Computed values

Within DFT-LDA, Hf5Sb3 (I4/mcm) is found to have a modulus of elasticity in shear of 72 GPa and a Young's modulus of 184 GPa. Within r2SCAN meta-GGA, Pt8AlSnGe6 (#6) is found to have a magnetic moment of 0.00 μB per atom.